DFT results

Ti8Ta4CoNi3 in I4/mmm
functional: DFT (r2SCAN)
theoretical density: 9.027 g/cm³
mean distance to the closest neighbouring atom: 2.661 Å
cell parameter a: 5.961 Å
lattice constant c: 13.89 Å
average distance d_avg from Ni to the 8 nearest atoms: 2.600 Å
average distance d_avg from Co to the 8 nearest atoms: 2.589 Å

Mn3FeB4 in Pc
functional: DFT (PBEsol)
theoretical density: 6.840 g/cm³
mean distance to the closest neighbouring atom: 1.963 Å
cell parameter a: 4.122 Å
lattice parameter b: 4.122 Å
lattice constant c: 7.818 Å
lattice parameter β (conventional cell): 105.3 deg

Ca3Cu6As3SbP2 in P31m
functional: DFT (r2SCAN)
theoretical density: 5.255 g/cm³
mean distance to the closest neighbouring atom: 2.467 Å
cell parameter a: 6.994 Å
lattice constant c: 6.789 Å
average distance d_avg from Sb to the 4 nearest atoms: 2.598 Å
average distance d_avg from P to the 4 nearest atoms: 2.315 Å

Ta3VPt8Ni4 in I222
functional: DFT (r2SCAN)
theoretical density: 17.33 g/cm³
mean distance to the closest neighbouring atom: 2.682 Å
cell parameter a: 5.393 Å
lattice parameter b: 7.879 Å
lattice constant c: 10.77 Å
average distance d_avg from Ta to the 12 nearest atoms: 2.730 Å

ordered LiMg0.5Cd1.5ScTe4 in C2
functional: DFT (PBEsol)
theoretical density: 4.637 g/cm³
mean distance to the closest neighbouring atom: 2.764 Å
cell parameter a: 9.127 Å
lattice parameter b: 12.78 Å
lattice constant c: 9.129 Å
lattice parameter β (conventional cell): 90.00 deg

CdSiSbAs in I2_12_12_1
functional: hybrid DFT (HSE06)
theoretical density: 5.190 g/cm³
mean distance to the closest neighbouring atom: 2.511 Å
cell parameter a: 6.064 Å
lattice parameter b: 6.192 Å
lattice constant c: 11.49 Å
average distance d_avg from As to the 4 nearest atoms: 2.546 Å

Mn9Fe3Co2Ge2 in Pm
functional: DFT (r2SCAN)
remark: doubtful
theoretical density: 7.852 g/cm³
mean distance to the closest neighbouring atom: 2.465 Å
cell parameter a: 7.115 Å
lattice parameter b: 4.101 Å
lattice constant c: 7.118 Å
lattice parameter β (conventional cell): 109.6 deg

Fe12Ga3Ge in Imm2
functional: DFT (PBEsol)
theoretical density: 8.434 g/cm³
mean distance to the closest neighbouring atom: 2.484 Å
cell parameter a: 5.114 Å
lattice parameter b: 8.275 Å
lattice constant c: 8.858 Å
average distance d_avg from Ge to the 12 nearest atoms: 2.563 Å

ordered CdSn0.5Ge0.5As2 in P-42m
functional: DFT (r2SCAN)
theoretical density: 5.527 g/cm³
mean distance to the closest neighbouring atom: 2.540 Å
average distance d_avg from Ge to the 4 nearest atoms: 2.483 Å
average distance d_avg from Sn to the 4 nearest atoms: 2.647 Å

Cd3PbSnSe2Te3 in C2
functional: DFT (r2SCAN)
theoretical density: 7.097 g/cm³
mean distance to the closest neighbouring atom: 2.943 Å
cell parameter a: 7.452 Å
lattice parameter b: 21.55 Å
lattice constant c: 7.441 Å
lattice parameter β (conventional cell): 109.5 deg

Cs2UI5Br in I4mm
functional: DFT (PBEsol)
theoretical density: 5.118 g/cm³
mean distance to the closest neighbouring atom: 3.169 Å
cell parameter a: 8.308 Å
lattice constant c: 11.45 Å
average distance from Br to the nearest atom: 2.723 Å
average distance from I to the nearest atom: 2.978 Å

CdMgHg2S3Se in Pm
functional: DFT (r2SCAN)
theoretical density: 5.717 g/cm³
mean distance to the closest neighbouring atom: 2.524 Å
cell parameter a: 7.208 Å
lattice parameter b: 4.192 Å
lattice constant c: 7.271 Å
lattice parameter β (conventional cell): 109.5 deg

Pb3ZnSTeSe2 in Amm2
functional: DFT (PBEsol)
theoretical density: 7.469 g/cm³
mean distance to the closest neighbouring atom: 2.693 Å
cell parameter a: 4.313 Å
lattice parameter b: 11.70 Å
lattice constant c: 8.850 Å
average distance from Te to the nearest atom: 2.650 Å

Ta2ReMn in Pmma
functional: DFT (r2SCAN)
theoretical density: 16.43 g/cm³
mean distance to the closest neighbouring atom: 2.659 Å
cell parameter a: 4.434 Å
lattice parameter b: 3.128 Å
lattice constant c: 8.788 Å
average distance d_avg from Re to the 14 nearest atoms: 2.904 Å

ordered Ba0.75Ca0.25Te0.25Se0.75 in Amm2
functional: hybrid DFT (HSE06)
theoretical density: 4.769 g/cm³
mean distance to the closest neighbouring atom: 3.212 Å
cell parameter a: 4.630 Å
lattice parameter b: 13.23 Å
lattice constant c: 9.281 Å
average distance d_avg from Se to the 6 nearest atoms: 3.269 Å

ScAlV2O8 in I-4m2
functional: hybrid DFT (HSE06)
theoretical density: 3.828 g/cm³
mean distance to the closest neighbouring atom: 1.747 Å
cell parameter a: 6.502 Å
lattice constant c: 6.193 Å
average distance d_avg from Sc to the 8 nearest atoms: 2.239 Å
average distance d_avg from Al to the 8 nearest atoms: 2.171 Å

ordered Zr0.5Ti1.5CoGe in Pm
functional: DFT (r2SCAN)
theoretical density: 6.668 g/cm³
mean distance to the closest neighbouring atom: 2.485 Å
cell parameter a: 5.157 Å
lattice parameter b: 3.706 Å
lattice constant c: 6.491 Å
lattice parameter β (conventional cell): 91.42 deg

Ag4AuSnBiSb in I212121
functional: DFT (r2SCAN)
theoretical density: 10.53 g/cm³
mean distance to the closest neighbouring atom: 2.982 Å
cell parameter a: 6.124 Å
lattice parameter b: 6.148 Å
lattice constant c: 18.05 Å
average distance d_avg from Sb to the 12 nearest atoms: 3.108 Å

ordered CdSi0.5Ge0.5P2 in I-4
functional: hybrid DFT (HSE06)
theoretical density: 4.275 g/cm³
mean distance to the closest neighbouring atom: 2.341 Å
cell parameter a: 5.725 Å
lattice constant c: 10.65 Å
average distance d_avg from Si to the 4 nearest atoms: 2.252 Å
average distance d_avg from Ge to the 4 nearest atoms: 2.332 Å

Ba2Sr2PBr5 in Immm
functional: hybrid DFT (HSE06)
theoretical density: 3.992 g/cm³
mean distance to the closest neighbouring atom: 3.129 Å
cell parameter a: 4.657 Å
lattice parameter b: 8.580 Å
lattice constant c: 18.33 Å
average distance d_avg from Sr to the 6 nearest atoms: 3.137 Å

AgAuIn2O4 in P2/m
functional: hybrid DFT (HSE06)
theoretical density: 8.403 g/cm³
mean distance to the closest neighbouring atom: 2.092 Å
average distance d_avg from Ag to the 2 nearest atoms: 2.111 Å
average distance d_avg from Au to the 2 nearest atoms: 2.029 Å

La2Cu2SO3 in R-3m
functional: DFT (PBEsol)
theoretical density: 4.836 g/cm³
mean distance to the closest neighbouring atom: 2.049 Å
cell parameter a: 8.047 Å
lattice constant c: 17.82 Å
average distance from O to the nearest atom: 1.869 Å
average distance from S to the nearest atom: 1.918 Å

MgHf5Ni6 in Immm
functional: DFT (r2SCAN)
theoretical density: 11.28 g/cm³
mean distance to the closest neighbouring atom: 2.645 Å
cell parameter a: 4.430 Å
lattice parameter b: 6.334 Å
lattice constant c: 13.31 Å
average distance d_avg from Hf to the 8 nearest atoms: 2.701 Å

LaYRu2Pb2Si2 in P-1
functional: DFT (r2SCAN)
theoretical density: 8.620 g/cm³
mean distance to the closest neighbouring atom: 2.615 Å
cell parameter a: 6.262 Å
lattice parameter b: 6.267 Å
lattice constant c: 9.349 Å
average distance d_avg from La to the 14 nearest atoms: 3.352 Å

Y2CoNi3Si2Ge2 in I2_12_12_1
functional: DFT (r2SCAN)
theoretical density: 6.717 g/cm³
mean distance to the closest neighbouring atom: 2.464 Å
cell parameter a: 5.640 Å
lattice parameter b: 5.645 Å
lattice constant c: 19.08 Å
average distance d_avg from Ge to the 4 nearest atoms: 2.354 Å

NaAg3ZrSeS3 in R3m
functional: hybrid DFT (HSE06)
theoretical density: 4.279 g/cm³
mean distance to the closest neighbouring atom: 2.545 Å
cell parameter a: 8.788 Å
lattice constant c: 10.67 Å
average distance d_avg from Se to the 5 nearest atoms: 2.723 Å
average distance d_avg from S to the 5 nearest atoms: 2.619 Å

MgZr3Co3Ru in Cm
functional: DFT (r2SCAN)
theoretical density: 7.495 g/cm³
mean distance to the closest neighbouring atom: 2.694 Å
average distance d_avg from Ru to the 8 nearest atoms: 2.790 Å
average distance d_avg from Co to the 8 nearest atoms: 2.736 Å

Lu3Sc3Al2N in Fmm2
functional: DFT (r2SCAN)
theoretical density: 6.473 g/cm³
mean distance to the closest neighbouring atom: 2.438 Å
cell parameter a: 8.974 Å
lattice parameter b: 9.164 Å
lattice constant c: 9.080 Å
average distance from Sc to the nearest atom: 2.174 Å

CrIr4Ru in Amm2
functional: DFT (r2SCAN)
theoretical density: 18.64 g/cm³
mean distance to the closest neighbouring atom: 2.647 Å
cell parameter a: 4.307 Å
lattice parameter b: 2.709 Å
lattice constant c: 14.08 Å
average distance d_avg from Ru to the 12 nearest atoms: 2.702 Å

ordered Ta0.5Nb0.5Co2Al in P4/mmm
functional: DFT (PBEsol)
theoretical density: 9.163 g/cm³
mean distance to the closest neighbouring atom: 2.549 Å
average distance d_avg from Nb to the 8 nearest atoms: 2.553 Å
average distance d_avg from Ta to the 8 nearest atoms: 2.547 Å

RuCoCu4Au3 in Imm2
functional: DFT (r2SCAN)
theoretical density: 13.23 g/cm³
mean distance to the closest neighbouring atom: 2.558 Å
cell parameter a: 3.743 Å
lattice parameter b: 8.303 Å
lattice constant c: 8.117 Å
average distance d_avg from Au to the 12 nearest atoms: 2.750 Å

TiMnCo2 in P4/mmm
functional: DFT (r2SCAN)
remark: doubtful
theoretical density: 7.329 g/cm³
mean distance to the closest neighbouring atom: 2.534 Å
average distance d_avg from Ti to the 8 nearest atoms: 2.534 Å
average distance d_avg from Mn to the 8 nearest atoms: 2.534 Å